Al1 Cr1 Ga2 Ru4 (P4/mmm, No. 123), (112)-oriented surface by r²SCAN → surface formation energy 2.24 J m-2